{"compound": "SbSeI", "space_group": "P3m1", "method": "r2SCAN+D3(BJ)", "lowest optical-branch frequency at the BZ center (negative for an imaginary mode) [cm-1]": 68.65, "mean κ_lat (T = 300 K) [W/m-K]": 1.826, "phonon thermal conductivity κph in the plane normal to c at room temperature [W/m-K]": 2.381, "directionally averaged lattice thermal conductivity at room temperature without isotope scattering [W/m-K]": 1.829}
{"compound": "BaSrGe", "space_group": "F-43m", "method": "r²SCAN", "lowest optical-branch frequency at the BZ center (negative for an imaginary mode) [cm-1]": 98.76}